{"formula": "rhombohedral MoTi2B4C", "sg": "R3m, #160", "case": "nonmagnetic calculation", "xc": "r2SCAN", "crystallographic density Dx [g/cm^3]": 5.73, "cohesive energy [eV atom⁻¹]": 6.76, "Fermi-level density of states [per eV per atom]": 0.201}
{"formula": "NdPtPb", "sg": "P-62m", "xc": "r2SCAN", "crystallographic density Dx [g/cm^3]": 12.60, "ΔE vs. competing phases [meV atom⁻¹]": -57, "Fermi-level density of states [per eV per atom]": 0.34}
{"formula": "monoclinic Zr3Cu4Te6", "sg": "C2/m, #12", "xc": "r2SCAN+rVV10", "crystallographic density Dx [g/cm^3]": 6.76, "ΔE vs. competing phases [meV atom⁻¹]": 184, "cohesive energy [eV atom⁻¹]": 4.35, "Fermi-level density of states [per eV per atom]": 0.44}
{"formula": "tetragonal PtRhGe4", "sg": "P4/mmm, #123", "xc": "r2SCAN", "crystallographic density Dx [g/cm^3]": 9.32, "ΔE vs. competing phases [meV atom⁻¹]": 84, "cohesive energy [eV atom⁻¹]": 4.74, "Fermi-level density of states [per eV per atom]": 0.23}
{"formula": "rock salt thallous chloride", "sg": "Fm-3m, #225", "xc": "r2SCAN+rVV10", "crystallographic density Dx [g/cm^3]": 6.17, "ΔE vs. competing phases [meV atom⁻¹]": 37, "cohesive energy [eV atom⁻¹]": 2.99, "lab value": "density 6.37 g/cm³ (NaCl structure); TlCl (Pm-3m): cohesive energy 121.7 kcal/mol"}
{"formula": "rhombohedral Ac4Sb3F3", "sg": "R-3m, #166", "xc": "r2SCAN", "crystallographic density Dx [g/cm^3]": 7.75, "ΔE vs. competing phases [meV atom⁻¹]": 99, "cohesive energy [eV atom⁻¹]": 5.08}
{"formula": "paramontroseite vanadium(IV) oxide", "xc": "r2SCAN", "crystallographic density Dx [g/cm^3]": 4.29, "cohesive energy [eV atom⁻¹]": 6.01, "lab value": "density 4 g/cm³ (paramontroseite, orthorhombic); VO2 (P21/c): cohesive energy 5.96 eV per atom (heats of formation)"}
{"formula": "monoclinic BiSbTe4", "sg": "P2/m, #10", "xc": "r2SCAN+rVV10", "crystallographic density Dx [g/cm^3]": 7.06, "cohesive energy [eV atom⁻¹]": 2.64, "Fermi-level density of states [per eV per atom]": 0.584}
{"formula": "triclinic nickel dinitrate", "sg": "P-1, #2", "xc": "r2SCAN+U+rVV10", "crystallographic density Dx [g/cm^3]": 3.00, "ΔE vs. competing phases [meV atom⁻¹]": 35}
{"formula": "orthorhombic Al19Ti3Zr2Sc4", "sg": "Pmmm, #47", "xc": "r2SCAN", "crystallographic density Dx [g/cm^3]": 3.53, "ΔE vs. competing phases [meV atom⁻¹]": 57, "cohesive energy [eV atom⁻¹]": 4.39, "Fermi-level density of states [per eV per atom]": 0.43}
{"formula": "Mo2Se3S", "sg": "R3m", "xc": "r2SCAN", "crystallographic density Dx [g/cm^3]": 6.05, "ΔE vs. competing phases [meV atom⁻¹]": 1, "cohesive energy [eV atom⁻¹]": 4.43}
{"formula": "monoclinic aluminium", "sg": "Pm, #6", "xc": "r2SCAN", "crystallographic density Dx [g/cm^3]": 2.64, "ΔE vs. competing phases [meV atom⁻¹]": 63, "cohesive energy [eV atom⁻¹]": 3.53, "Fermi-level density of states [per eV per atom]": 0.36, "lab value": "Al (fcc, Fm-3m): density 2.7 g/cm³, cohesive energy 326 kJ/mol (heat of atomization)"}
{"formula": "orthorhombic Hg2AgTlS4", "sg": "Pmn2_1, #31", "xc": "r2SCAN+rVV10", "crystallographic density Dx [g/cm^3]": 6.86, "ΔE vs. competing phases [meV atom⁻¹]": 38, "cohesive energy [eV atom⁻¹]": 2.61}
{"formula": "tetragonal Al3Ir4RbSb", "sg": "P4/nmm, #129", "xc": "r2SCAN+rVV10", "crystallographic density Dx [g/cm^3]": 10.74, "cohesive energy [eV atom⁻¹]": 5.81, "Fermi-level density of states [per eV per atom]": 0.17}
{"formula": "NaLiMgZn2Sn2S8", "sg": "P-4", "xc": "r2SCAN", "crystallographic density Dx [g/cm^3]": 3.24, "ΔE vs. competing phases [meV atom⁻¹]": 70, "cohesive energy [eV atom⁻¹]": 3.44}
{"formula": "cubic Sn7Fe3", "sg": "Im-3m, #229", "xc": "r2SCAN", "crystallographic density Dx [g/cm^3]": 7.87, "ΔE vs. competing phases [meV atom⁻¹]": 229, "cohesive energy [eV atom⁻¹]": 3.42, "Fermi-level density of states [per eV per atom]": 0.62}
{"formula": "triclinic BaSbF7", "sg": "P-1, #2", "xc": "r2SCAN", "crystallographic density Dx [g/cm^3]": 4.88, "ΔE vs. competing phases [meV atom⁻¹]": -28, "cohesive energy [eV atom⁻¹]": 4.33}
{"formula": "Ba2TiO3(O2)", "sg": "P212121", "xc": "r2SCAN", "crystallographic density Dx [g/cm^3]": 5.26, "ΔE vs. competing phases [meV atom⁻¹]": 49, "cohesive energy [eV atom⁻¹]": 5.73}
{"formula": "AuPO3", "sg": "C2/c", "xc": "r2SCAN+rVV10", "crystallographic density Dx [g/cm^3]": 6.06, "ΔE vs. competing phases [meV atom⁻¹]": 72, "cohesive energy [eV atom⁻¹]": 4.70}
{"formula": "orthorhombic SnMg2S4", "sg": "Pnma, #62", "xc": "r2SCAN", "crystallographic density Dx [g/cm^3]": 3.21, "ΔE vs. competing phases [meV atom⁻¹]": 10, "cohesive energy [eV atom⁻¹]": 3.80, "lab value": "density 3.237 g/cm³ (orthorhombic, single crystal, calculated from X-ray cell)"}
{"formula": "orthorhombic Sc30FeGdTe16Se32", "sg": "Pmm2, #25", "xc": "r2SCAN+rVV10", "crystallographic density Dx [g/cm^3]": 4.78, "ΔE vs. competing phases [meV atom⁻¹]": 51, "cohesive energy [eV atom⁻¹]": 4.99}
{"formula": "tetragonal strontium pernitride", "sg": "I4/mmm, #139", "xc": "r2SCAN", "crystallographic density Dx [g/cm^3]": 4.15, "ΔE vs. competing phases [meV atom⁻¹]": -185, "cohesive energy [eV atom⁻¹]": 4.45, "Fermi-level density of states [per eV per atom]": 0.04}
{"formula": "hexagonal AlPd3CaSi", "sg": "P-6m2, #187", "xc": "r2SCAN", "crystallographic density Dx [g/cm^3]": 6.61, "ΔE vs. competing phases [meV atom⁻¹]": 53, "cohesive energy [eV atom⁻¹]": 4.60, "Fermi-level density of states [per eV per atom]": 0.53}
{"formula": "tetragonal La8Ge5Se", "sg": "I-4, #82", "xc": "r2SCAN", "crystallographic density Dx [g/cm^3]": 6.33, "ΔE vs. competing phases [meV atom⁻¹]": 27, "cohesive energy [eV atom⁻¹]": 4.93, "Fermi-level density of states [per eV per atom]": 1.03}
{"formula": "cubic bismuth trioxide", "sg": "I2_13, #199", "xc": "r2SCAN", "crystallographic density Dx [g/cm^3]": 8.55, "ΔE vs. competing phases [meV atom⁻¹]": 94, "cohesive energy [eV atom⁻¹]": 3.81, "lab value": "Bi2O3 (P21/c): cohesive energy 3.61 eV per atom (heats of formation); Bi2O3 (α (bismite), P21/c): density 9.371 g/cm³ (298 K, X-ray density)"}
{"formula": "monoclinic trizirconium tetranitride", "sg": "C2/m, #12", "case": "nonmagnetic calculation", "xc": "r2SCAN", "crystallographic density Dx [g/cm^3]": 5.34, "cohesive energy [eV atom⁻¹]": 6.78, "lab value": "Zr3N4 (cubic (c-Zr3N4), I-43d): density 7.15 g/cm³"}
{"formula": "hexagonal W2ScAuN4", "sg": "P6_3/mmc, #194", "xc": "r2SCAN", "crystallographic density Dx [g/cm^3]": 12.26, "cohesive energy [eV atom⁻¹]": 6.12, "Fermi-level density of states [per eV per atom]": 0.211}
{"formula": "hexagonal Ir4Co", "sg": "P6_3/mmc, #194", "xc": "r2SCAN", "crystallographic density Dx [g/cm^3]": 20.13, "ΔE vs. competing phases [meV atom⁻¹]": 17, "cohesive energy [eV atom⁻¹]": 6.63, "Fermi-level density of states [per eV per atom]": 0.88}
{"formula": "EuB2O4", "sg": "C2/c", "xc": "r2SCAN", "crystallographic density Dx [g/cm^3]": 4.94, "ΔE vs. competing phases [meV atom⁻¹]": 11, "cohesive energy [eV atom⁻¹]": 6.57, "lab value": "EuB2O4 (Pbcn): density 4.61 g/cm³"}
{"formula": "monoclinic Cs6K6Ge8Ta6Si4O45", "sg": "C2, #5", "xc": "r2SCAN", "crystallographic density Dx [g/cm^3]": 4.71, "ΔE vs. competing phases [meV atom⁻¹]": 38, "cohesive energy [eV atom⁻¹]": 5.60}
{"formula": "orthorhombic PdY", "sg": "Pnma, #62", "xc": "r2SCAN", "crystallographic density Dx [g/cm^3]": 7.27, "ΔE vs. competing phases [meV atom⁻¹]": -62, "cohesive energy [eV atom⁻¹]": 5.03, "Fermi-level density of states [per eV per atom]": 0.64}
{"formula": "triclinic Mo2HgCaO8", "sg": "P-1, #2", "xc": "r2SCAN+rVV10", "crystallographic density Dx [g/cm^3]": 6.07, "ΔE vs. competing phases [meV atom⁻¹]": 13, "cohesive energy [eV atom⁻¹]": 5.32}